First-principles data

Within PBE, AsLi2O6Ta (R-3, rhombohedral) is found to have a Debye characteristic temperature from elastic data of 656.0 K.

Within SevenNet-0 (machine-learned potential), H3MnNa (Pm-3m, cubic) (remark: not the ground state) is found to have a Debye characteristic temperature from elastic data of 510.5 K.